Simulation summary

formula  space group  theory  result
NaAgAl2S4  I-4, No. 82  r2SCAN meta-GGA  volume 22 Å³ per atom
C2H4B6O7  C2, No. 5  DFT (PBE)  net moment 0.0 μB per atom
Mn3W2Br12  C2/m, No. 12  r2SCAN+U+rVV10  calculated least direct gap 3.30 eV
KMgAl2P3  P4_2/mmc, No. 131  HSE06 hybrid DFT  calculated band gap 1.2 eV
CsCuZrSe3  Cmcm, No. 63  HSE06, on r2SCAN+rVV10's cells  HSE06 gap's slope with pressure -29.6 meV per GPa; slope of the HSE06 band gap with the logarithm of the volume 1.11 eV
U4SeS  P-6m2, No. 187  r2SCAN meta-GGA  energy given off on taking up solid Fe 0.00 eV per atom; mass that the first step takes up as Fe 0.0 %
TlVCl3  P63/mmc  r2SCAN+U  calculated least direct gap 2.82 eV
TcClF3  P-4c2, No. 116  r2SCAN meta-GGA  net moment 0.0 μB per atom